{"compound": "tin sulfide (SnS)", "space_group": "Amm2", "system": "Al_Sn (4-fold site), 8.33% Al", "method": "rVV10", "N(E) within ~0.4 eV of EF [states/eV per atom]": 0.192}